1. AgGaP2Se4S2 in C2: LDA (remark: doubtful: it includes the strain energy of another functional's geometry) ΔH_mix relative to AgGaP₂S₆ (C2) and AgGaP₂Se₆ (C2) 3.149 meV atom⁻¹